Task: estimate the HSE06 on r2SCAN+rVV10 geometries result for a Pca2_1 Hf0.5Zr0.5O2 (001) slab in vacuum (6 cation layers) (polar axis c, Hf and Zr in alternate planes, with 1 × (O replaced by 2 Cl) on each face per 26 Å² cell, faces named by its polarization as cut) (remark: not checked against measurements; the film left that phase as it relaxed, and what it became depends on the search; rough, as the bare film leaves this phase).
Answer: ΔE per O → 2 Cl exchange vs. the bare slab (HCl in, H2O out, negative if favorable) -0.730 eV

Q: What does HSE give for N on C's site in a stack of monoclinic HfO2(001) between Ti3AlC(001) electrodes (2.1 Å inside the electrode from interface 1, at a site bonded to 6 Ti, 7.5×10¹³ per cm²) (remark: one site in one model; run without spin)?
A: The Bader charge on N is -2.08 e.

Q: What does GGA-PBEsol give for tetragonal (P42/nmc) ZrO2 with Al on 3.12% of the cation sites, Gd on 3.12% of the cation sites and compensating vacancies on 1.56% of the O sites (stress-free, one quasi-random Zr30AlGdO63 cell) (remark: the same calculation in r2SCAN+rVV10 missed its lab check)?
A: The mean static dielectric constant at fixed strain is 44.8, the lowest principal clamped static permittivity ε^S is 21.3, the intermediate principal clamped static permittivity ε^S is 53.4 and the ε_max^S (static, largest principal value) is 59.5.

Q: What does ωB97M-V//r2SCAN+rVV10 with a CCSD(T) cluster correction give for the reaction SiH4(g) + Cl* → H* + SiH3Cl(g) (exchange with a surface group; the two bonds swap partners) at a surface Ge atom on Cl-covered Ge(110) (1.36 nm² cell) (remark: not checked against measurements; includes the strain of a crowded layer)?
A: The E_ads of the unreacted molecule (negative = bound) is -0.20 eV, the reaction energy after desorption of the gaseous product, relative to the separated reactants is -0.65 eV, the E_rxn with the gaseous product still adsorbed, relative to the separated reactants is -0.95 eV and the product desorption energy is 0.30 eV.

Task: estimate the PBEsol ΔSCF on r2SCAN+rVV10 geometries result for a surface Si atom (bonded to 3 Si, and to Si of the adsorbate; level with the adsorbate-free surface's top heavy atom) beside the adsorbed product of the step Si-H* + SiH2I2 → Si-SiH2I* + HI on Si(100)-(2×1), with one H on each dimer atom (coverage 0.85 per nm²) (remark: its lab check passed, but had no case like this; the product may have lower forms).
Answer: Si 2p3/2 BE (vs. E_vac of the adsorbate-free surface, one-point calibration to experiment) 104.14 eV and Si 2p3/2 binding energy shift relative to the substrate peak 0.15 eV

Q: What does LC-ωPBE-D3(BJ)/SMD//B3LYP-D4 with no outer waters give for the reaction [Zn(C2O4)(H2O)4] + C2O4²⁻ ⇌ [Zn(C2O4)2(H2O)]²⁻ + 3 H2O in aqueous solution (ligand, in any protonation state: oxalate) (remark: the same calculation in ωB97M-V/SMD missed its lab check; the method's mean absolute error on like measurements is 8.8 log units)?
A: The log10 of the complex formation constant at 25 °C is 13.1.

Task: estimate the r2SCAN on HSE06 geometries result for the H(i)–Ti(Si) complex in β-Si3N4 (charge 0, spin 1/2, about Cs symmetry, nucleus: Si with 4 N at 1.67 to 1.78 Å, 2.81 Å from the atom with the most spin).
Answer: ∫(ρ↑ − ρ↓) dV over the atom's Voronoi cell 0.011 electrons

Q: What does scalar-relativistic r2SCAN give for a free pair of neutral xenon and cesium atoms (lowest electronic state found, spin-unrestricted)?
A: The number of unpaired electrons (nα − nβ) at r = 2.6 Å is 1, the number of unpaired electrons (nα − nβ) at r = 2.8 Å is 1, the number of unpaired electrons (nα − nβ) at r = 3 Å is 1, the number of unpaired electrons (nα − nβ) at r = 3.25 Å is 1, the number of unpaired electrons (nα − nβ) at r = 3.5 Å is 1 and the number of unpaired electrons (nα − nβ) at r = 3.75 Å is 1.

Task: estimate the transition-state theory on optB88-vdW//r2SCAN+rVV10 result for the reaction [C5H14NSi]* + Ru(acac)2(CO)2 → acac* + [C5H14NSi]Ru(acac)(CO)2* (Ru(acac)2(CO)2 = bis(acetylacetonato)dicarbonylruthenium) at a full inhibitor layer of (dimethylamino)trimethylsilane (bound by SiMe3(NMe2) → SiC5H14N* + ½ H2; 1.9 per nm²) on clean Ru(0001) surface (1.57 nm² cell, gas at 10 Pa) (remark: not checked against measurements; from a constrained structure, not a true saddle; with estimated vibrations).
Answer: log10 of the first-order rate constant for reaction of the adsorbed species, in s⁻¹, at 250 °C -28.3

Q: What does r²SCAN give for the Σ13 (510)[001] symmetric tilt grain boundary in fcc Ir?
A: The radius of the largest sphere that contains no nucleus is 2.37 Å.

Q: What does HSE06 + Boltzmann transport with a constant mean free path give for cubic Ni2CuSn (Fm-3m, no. 225) (r2SCAN structure) (remark: the same calculation in r2SCAN missed its lab check; the lattice has imaginary phonons at 295 K in one or more functionals)?
A: The ordinary low-field Hall coefficient RH at 295 K (negative for electrons) is 0.093 ×10⁻¹⁰ m³/C.

Q: What does HSE06 (relaxed in HSE06) give for fluorine incorporated in place of oxygen in a low-density amorphous InGaZnO4 network (mass density 4.75 g/cm³) (at an O site originally bonded to Ga at 1.86 Å, Zn at 1.96 Å, Zn at 2.00 Å, Zn at 2.07 Å, Fermi level at the conduction band minimum, against ½F2 and ½O2) (remark: a learned potential made the glass; not checked against measurements; one site in one model)?
A: The E_f (q = +1) is -0.16 eV and the E_f (q = -1) is 0.58 eV.

Task: estimate the transition-state theory on optB88-vdW//r2SCAN+rVV10 result for the reaction RuO4 → RuO3* + O* at a full inhibitor layer of trichloro(propyl)silane (bound by Si(nPr)Cl3 → SiC3H7Cl2* + Cl*; 2.0 per nm²) on clean Cu(111) surface (1.48 nm² cell, gas at 10 Pa) (remark: not checked against measurements; from a constrained structure, not a true saddle; the inhibitors move aside, over an unknown barrier; the rate leaves out the wait in a deeper state, so may be far too fast; the top may be a constrained point on the way into the layer; with estimated vibrations).
Answer: log10(r_net / s⁻¹) per site at 150 °C, competing reactions neglected 3.8, log10(r_net / s⁻¹) per site at 250 °C, competing reactions neglected 3.3 and log10(r_net / s⁻¹) per site at 350 °C, competing reactions neglected 2.9

Q: What does ωB97X-D3(BJ) give for the gas-phase reaction HfCpCl3 + SiH(OSiH3)3 → Hf(Si(OSiH3)3)Cl3 + CpH (second reactant: a molecular model of a hydride; surface modeled: silica) (remark: the new group bends back onto the metal, which a surface may not allow)?
A: The molar reaction entropy ΔrS at T = 298 K and p = 1 bar is 4.0 J/(mol K) and the ΔZPVE from reactants to products is -0.7 kJ/mol.

Q: What does r2SCAN+rVV10 give for the band of the O-H stretch of hydrogen-bonded OH bonded to Si (the higher in wavenumber of 2 such; one mode per cell) at the reacting site before the step O-H* + SiMe3(NMe2) → O-SiMe2(NMe2)* + CH4 on a-SiO2 (4.1 OH/nm²) (1.5 nm² cell) (remark: such values missed their lab check in r2SCAN+rVV10; one small patch, and a learned potential made the glass)?
A: The harmonic vibrational wavenumber ν̃ is 3604 cm-1 and the harmonic band position after H → D exchange is 2624 cm-1.

Task: estimate the rev-vdW-DF2 result for SiO* dissociation to O* and Si* on the Al-terminated θ-CuAl2(001) surface (remark: not checked against measurements).
Answer: ΔE_rxn (species adsorbed separately) -1.23 eV

Q: What does r²SCAN give for the noncentrosymmetric orthorhombic Pca2₁ polymorph of Hf0.5Zr0.5O2 (stress-free, one quasi-random Hf16Zr16O64 cell, single domain, axis 1 the long one and 3 along the polarization as counted from fluorite) (remark: not checked against measurements)?
A: The elastic constant C44 is 92 GPa, the elastic constant C55 is 89 GPa and the elastic constant C66 is 130 GPa.

Task: estimate the optB88-vdW//rev-vdW-DF2 result for CH2CHCHO on the (111) surface of nickel (remark: the same calculation in rev-vdW-DF2 missed its lab check).
Answer: surface binding energy of the adsorbate, Eb (negative if bound) -1.78 eV and formation energy (gas-phase references: CH4, H2O, H2) 2.70 eV

Task: estimate the r2SCAN+rVV10 result for the reaction Si-O + H2O → Si-OH + H-O of one molecule with one Si-O bond in amorphous SiOCN with 11 at.% H (Si40O40N18C10H14 model) (at one 1.68 Å bond picked for a low transition state, with the attacked Si bonded to 2 O and 2 C, and the leaving O to 2 Si at an angle of 133° to the bond) (remark: not checked against measurements; the glass is a bond-switching model).
Answer: initial-state energy (molecule next to the bond) referenced to the free gas and the bare glass -0.31 eV

Task: estimate the r²SCAN result for Hg substituting for Al at the Σ7 (321)[-111] symmetric tilt grain boundary in fcc Al (one Hg atom per 0.30 nm² of boundary, pulled along its normal at 0 K with the lateral lattice held, 52-site bicrystal 4.9 Å across at its narrowest with boundaries 14 Å apart) (remark: a rearranged structure's, as its atoms slid first).
Answer: mean lateral stress (at the highest normal stress, tension positive) 4.7 GPa and shear stress on the boundary plane (at the highest normal stress) 0.0 GPa

Task: estimate the PBEsol on HSE06 geometries result for the point defect C(N) in AlN (charge 0, spin 1/2, about Cs symmetry, nucleus: N with 4 Al at 1.89 to 1.92 Å, 3.01 Å from the atom with the most spin, mean of 2 alike).
Answer: isotropic part of the nitrogen-14 hyperfine tensor 3.96 MHz, ¹⁴N anisotropic hyperfine constant b (A∥ = a + 2b) 3.06 MHz, ¹⁴N quadrupole coupling constant e²qQ/h 0.31 MHz and ∫(ρ↑ − ρ↓) dV over the atom's Voronoi cell 0.058 electrons

Q: What does GGA-PBEsol give for the fcc Rh(111) / Rh2Si-terminated MnP-type RhSi(101) junction (listed from the bottom up, matched at 12:3 surface cells, strained by up to 2.4%, close-packed rows parallel) (remark: the same calculation in r2SCAN missed its lab check; an idealized interface)?
A: The interfacial work of adhesion, RhSi overlayer on Rh is 4.01 J/m².

Q: What does r2SCAN on r2SCAN+rVV10 geometries give for a surface Cl atom (bonded to 2 Ga; 0.3 Å below the surface's top heavy atom; one of 3 alike) of GaN(0001), with three Cl for every four top Ga atoms (remark: the slab has an unscreened polarization field)?
A: The ground-state q_Bader(Cl) is -0.58 e and the Bader charge of Cl with the core hole (hole charge included) is 0.04 e.

Task: estimate the PBEsol + transition-state theory with r2SCAN vibrations result for a self-adatom on bcc Mo(110) (ideal cut) (remark: the same calculation in r2SCAN missed its lab check).
Answer: log10 of the [001]-direction defect diffusion coefficient in cm²/s at 300 °C -8.1, decimal logarithm of the thickness-weighted surface mass diffusivity δD in cm³/s at 100 °C, [001] direction -35.4, decimal logarithm of the thickness-weighted surface mass diffusivity δD in cm³/s at 300 °C, [001] direction -26.6 and decimal logarithm of the thickness-weighted surface mass diffusivity δD in cm³/s at 400 °C, [001] direction -24.1

Task: estimate the DFT-LDA result for wurtzite AlN with Zn on 12.5% of the cation sites and Zr on 12.5% of the cation sites (stress-free, one quasi-random Al36Zn6Zr6N48 cell) (remark: not checked against measurements).
Answer: cell length a 3.179 Å and unit-cell edge c 4.973 Å

Q: What does r2SCAN ΔSCF on r2SCAN+rVV10 geometries give for an F atom (bonded to C; one of 3 alike) of intact adsorbed CF3 on pristine NiAl (110) facet (coverage 1.08 per nm²) (remark: not checked against measurements; at best metastable, as a reacted form is lower)?
A: The chemical shift of the fluorine 1s binding energy relative to fluorine bonded to hydrogen in HF vapour, corrected by adding the work function of the adsorbate-free surface is -3.58 eV, the initial-state contribution to the fluorine 1s chemical shift from fluorine bonded to hydrogen in HF vapour, corrected by adding the adsorbate-free substrate's work function is 0.30 eV and the screening term in ΔEB(F 1s) relative to H-bound F in HF(g), with the adsorbate-free work function φ added to the Fermi-referenced EB is -3.88 eV.

Task: estimate the DD-RSH-CAM result for O on F's site in rutile MgF2 (P42/mnm) (remark: this method missed its lab check on levels).
Answer: ZPL (h⁺ capture at q = -1) 8.96 eV, dFC (hole capture, initial charge state -1) 1.97 eV, ⟨ħω⟩ (h⁺ capture, initial q = -1) 65 meV, lower bound on the Huang–Rhys factor S for hole capture in charge state -1 30.3, classical barrier ΔEb for non-radiative hole capture in the -1 charge state 6.21 eV and luminescence band maximum for radiative capture of a hole by the defect with charge -1 6.99 eV

Task: estimate the LAK on r2SCAN geometries result for an O atom (bonded to 3 Ga; 2.58 Å from the defect) at an O vacancy (charge 0; the missing O was bonded to 3 Ga; nearest metals Ga at 1.5 Å, Ga at 1.6 Å, Ga at 2.2 Å, Ga at 3.5 Å and Ga at 3.9 Å) in amorphous In-Ga-O with In:Ga = 1:5 (remark: such values missed their lab check; a learned potential made the glass).
Answer: C_Q(¹⁷O) 5.67 MHz

Task: estimate the HSE06 at r2SCAN's lattice result for Si on Hf's site in monoclinic HfO2 (P21/c) (charge -1, C1 symmetry, local vibrational mode: the 2nd highest of 2, mainly a stretch of O-Si) (remark: its lab check passed, but had no case like this; may lie within the host's longitudinal optical band).
Answer: ω_harm 853 cm-1

Q: What does ωB97X-D3(BJ) give for gaseous ZrF4(NCMe)⁺ (doublet, rearranged, cation of: (acetonitrile)tetrafluorozirconium)?
A: The shortest d(Zr–F) is 1.864 Å and the R_Zr–N is 2.227 Å.

Q: What does ωB97X-D3(BJ) give for gaseous 4-NCC6H4NH2⁺ (doublet, cation of: 4-aminobenzonitrile)?
A: The sum of Hirshfeld atomic spin populations over the NH2 group is 0.28, the lowest Hirshfeld spin population on one C atom that bears no H is -0.02, the highest Hirshfeld spin population on one C atom that bears no H is 0.26, the lowest spin population on any one CH group from Hirshfeld analysis is -0.05, the highest CH group spin population (Hirshfeld) is 0.16 and the Hirshfeld spin density on the nitrogen bearing no hydrogen atoms is 0.16.

Q: What does r2SCAN+rVV10 give for zinc blende AlN co-doped with 33.3% Mg and 16.7% V on the cation sites (stress-free, one quasi-random Al24Mg16V8N48 cell)?
A: The effective coordination number around N is 3.5 and the average length of bonds to N is 1.902 Å.